Computed values

Ni(N,N'-diisopropylacetamidinate)2* → Ni(CH₃CH(CH₂)NC(CH₃)NCH(CH₃)CH₃)(N,N'-diisopropylacetamidinate)* + H* on Al/Ni-terminated NiAl(110) precovered with 1.8 CH₃CH(CH₂)CH₃ per nm², 1.64 nm² cell, iPr-amd: N,N'-diisopropylacetamidinate by optB88-vdW//rev-vdW-DF2 (remark: the same calculation in rev-vdW-DF2 missed its lab check on clean surfaces' barriers; any barrier to entering the layer is left out) => transition-state energy referenced to the vapor-phase reactant -1.12 eV
HfZrO₄ [Pc], Y-Ta pair (Y_Hf–Ta_Hf), an ordered alloy, in its lowest form at each charge by HSE06 hybrid DFT (remark: the supercell may bias an open shell's anisotropy; not checked against measurements) => formation enthalpy change ΔHf of the defect (q = -1, EF = E_VBM) at -1.5% hydrostatic volumetric strain 108 meV, formation enthalpy change ΔHf of the defect (q = -1, EF = E_VBM) at +1.5% hydrostatic volumetric strain -96 meV, E_form(ε_biax = -2%) − E_form(ε_biax = 0), (001) plane, q = -1, EF = EV 148 meV, E_form(ε_biax = +2%) − E_form(ε_biax = 0), (001) plane, q = -1, EF = EV -141 meV, formation energy change ΔE_form at the VBM for defect charge -1 (uniaxial stress ∥ [100], -1% strain) 2 meV, formation energy change ΔE_form at the VBM for defect charge -1 (uniaxial stress ∥ [100], +1% strain) -1 meV
a-InGaZnO₄ at a low density of 5.24 g/cm³, Ga atom (bonded to 4 O; 4.00 Å from the defect) at an O vacancy (charge +2; the missing O was bonded to 1 In, 1 Ga and 1 Zn; nearest metals Zn at 1.8 Å, In at 2.3 Å, Ga at 2.5 Å, Ga at 3.5 Å and In at 4.0 Å) by HSE06 on r2SCAN geometries (remark: such values missed their lab check; a learned potential made the glass; includes a lasting rearrangement of the glass) => C_Q(⁷¹Ga) 25.9 MHz
alpha-quartz SiO₂, Cu-Hf pair (Cuᵢ–Hf_Si), charge 0, spin 1/2, about C1 symmetry, nucleus: O with 1 Si at 1.59 Å and 1 Hf at 1.98 Å, 2.56 Å from the atom with the most spin by HSE06 hybrid DFT (remark: this charge is never the stable one) => local p-channel spin population (PAW-sphere projection) 0.065 electrons